Computed values

A neutral B(Ni) center (12-fold site) in Ni6BSi2 (P31m) (calculated in a cell of 27 atoms) was studied in LDA, where its electronic DOS in a window of about ±0.4 eV centered on the Fermi energy equals 0.321 states/eV per atom.
Within PBEsol, Bi3Hf (Cmcm) is found to have an electronic DOS in a window of about ±0.4 eV centered on the Fermi energy of 0.546 states/eV per atom, a VRH shear modulus G of 31.40 GPa, a modulus of elasticity (Hill average) of 81.79 GPa, a νH of 0.302, a longitudinal wave speed cL in a polycrystal of 2.995 km s⁻¹ and a shear sound speed (polycrystalline) of 1.594 km s⁻¹.
Ta substituting for Nb (site 2 of 2) in a sheet of Nb2Mo3Se10 (1 in 4) was studied in HSE06, where its electronic DOS in a window of about ±0.4 eV centered on the Fermi energy equals 0.155 states/eV per atom.
Within optB88-vdW, Al3PtCo2Zr3 (P-62m) is found to have an electronic DOS in a window of about ±0.4 eV centered on the Fermi energy of 0.605 states/eV per atom.
Within HSE06, a neutral H(i) center in ZnRh3La2 (R-3m) (calculated in a cell of 24 atoms) is found to have an electronic DOS in a window of about ±0.4 eV centered on the Fermi energy of 0.344 states/eV per atom.
Within r2SCAN+rVV10, CoMo5Ta6 (Immm) is found to have an electronic DOS in a window of about ±0.4 eV centered on the Fermi energy of 0.582 states/eV per atom.
UNi4Al (F-43m) was studied in HSE06, where its electronic DOS in a window of about ±0.4 eV centered on the Fermi energy equals 0.707 states/eV per atom.
Within LDA, ReMo3S6Se2 (Pmm2) (remark: doubtful: a reported test of magnetic order or of stability may not show what is said of it) is found to have an electronic DOS in a window of about ±0.4 eV centered on the Fermi energy of 0.293 states/eV per atom.
A Cu(Pt) center (13-fold site) in PdPt2Ge (Fmmm) (substitution level 1/16) was studied in r2SCAN+rVV10, where its electronic DOS in a window of about ±0.4 eV centered on the Fermi energy equals 0.305 states/eV per atom.
A neutral V(N) center (site 4 of 6) in NbTi3Zr2N6 (Pmm2) (calculated in a cell of 48 atoms) was studied in PBEsol, where its electronic DOS in a window of about ±0.4 eV centered on the Fermi energy equals 0.401 states/eV per atom.
Within LDA, anti-ReO3-type Na3N is found to have an electronic DOS in a window of about ±0.4 eV centered on the Fermi energy of 0.619 states/eV per atom.
Within r²SCAN, a Mo(Co) center in Heusler GaMnCo2 (substitution level 1/16) (remark: doubtful) is found to have an electronic DOS in a window of about ±0.4 eV centered on the Fermi energy of 0.816 states/eV per atom, a spin polarization near the Fermi level of -3.60 %, a total spin magnetic moment of the cell of 34.32 μB and a maximum site-projected spin moment of 3.070 μB.
Within PBEsol, Ni2Al3 (I4/mmm) is found to have an electronic DOS in a window of about ±0.4 eV centered on the Fermi energy of 0.274 states/eV per atom.
Within LDA, Fe2Zr (I4_1/amd) (at a (001) biaxial strain of -1.5%) is found to have an electronic DOS in a window of about ±0.4 eV centered on the Fermi energy of 0.903 states/eV per atom, a spin polarization near the Fermi level of -16.47 % and a maximum site-projected spin moment of 1.828 μB. When unstrained Fe2Zr (MgCu2 type, Fd-3m) is measured, the ordered moment is 1.56 μB (for Fe).
Within optB88-vdW, YAuSi (P63mc) is found to have an electronic DOS in a window of about ±0.4 eV centered on the Fermi energy of 0.432 states/eV per atom.
Within r²SCAN, Cu substituting for Rh in Nb2Mn3Rh (P63/mmc) (1 in 6) is found to have an electronic DOS in a window of about ±0.4 eV centered on the Fermi energy of 0.976 states/eV per atom.